First-principles data

MgZn3Te4 (space group Amm2)
functional: WC
volume: 30 Å³/atom

InB3N4 (space group Pm)
functional: DFT (LDA)
remark: doubtful: it includes the strain energy of another functional's geometry
formation energy: -1.0 eV/atom